La3CoGaS7 in P6_3, neutral interstitial copper atom, 24 atoms per supercell
functional: DFT-HSE06
computed width of the largest electronic gap close to EF: 1.690 eV
computed HOMO-LUMO gap: 1.690 eV
total spin moment per cell: 5 μB
max. atomic spin moment ms: 2.582 μB

RuNi4 in I4/m
functional: DFT-PBEsol
DOS within ~0.2 eV of EF: 1.512 states/eV per atom
G_Hill: 117.2 GPa
E_VRH: 305.2 GPa
elastic stiffness constant C11: 378.1 GPa
elastic stiffness constant C12: 184.0 GPa
elastic stiffness constant C13: 212.9 GPa

Sc4InAlN6 in Pmm2, Sn substituting for In, 1 in 4
functional: r2SCAN+rVV10
substitutional energy: 0.41 eV

Ta10Nb in C2/m, (001) surface, 7.1 Å film
functional: DFT-r2SCAN
surface energy: 2.89 J m⁻²

tetragonal BaO2 in I4/mmm, silicon on the oxygen site, sublattice concentration 1/16
functional: DFT-r2SCAN
total spin moment per cell: 2 μB

(010)-oriented SrGaP surface in Pnma, slab thickness = 9.1 Å
functional: DFT-r2SCAN
surface energy: 0.86 J m⁻²

Hg4Zn5CdS6Te4 in Cm
functional: DFT-r2SCAN
E_mix (ref. Hg2Cd3S3Te2 and Hg2Zn3S3Te2, both R3m): -2.247 meV atom⁻¹

Mn2Pd3Ag6 in C2/m
functional: PET-OMat-S (machine-learned potential)
mean atomic volume: 16.5 Å³ per atom

Ag3Cu in P-6m2
functional: DFT-PBEsol
computed Eg: 0.00 eV

RuPd3Ge4 in Pm
functional: optPBE-vdW
mean atomic volume: 16.3 Å³ per atom

HfTi2O, (100) slab, approximately 9 Å thick, indexed in the unit cell of the ordered structure
functional: DFT-PBEsol
WF: 4.01 eV

Au2Ag7Sn3 in Amm2, mercury on the gold site, sublattice concentration 1/6
functional: DFT-HSE06
remark: doubtful
substitutional energy: 0.13 eV